DFT results

Formula; Theory; Specific resistance γ_R [fΩ m²]
a Σ11(113) grain boundary in Cu with its tight atom taken out, in a 2-fold cell; LDA (SIESTA, unrelaxed, basis: double-ζ polarised, transmission mesh ang: 130); 0.2386
(101̄5) grain boundary in Ru with a vacancy at the tight site in a 2-fold supercell; LDA (CP2K, on a learned potential's structure); 0.7073
Σ17(410) Cu GB with S_i (site 1) + S_i (site 3); r²SCAN (CP2K, on a learned potential's structure); 1.079